First-principles data

compound & system & functional & remark & binding energy of occupied level 7, counted from the highest, with levels of like energy grouped [eV] & binding energy of occupied level 8, counted from the highest, with levels of like energy grouped [eV] & binding energy of occupied level 9, counted from the highest, with levels of like energy grouped [eV] & binding energy of occupied level 10, counted from the highest, with levels of like energy grouped [eV] \\
\hline
gaseous NHF2 & name: difluoroamine & G0W0@ωB97X-D3(BJ)//ωB97X-D3(BJ) & not checked against measurements & 20.5 & 27.5 & 38.3 & 40.6 \\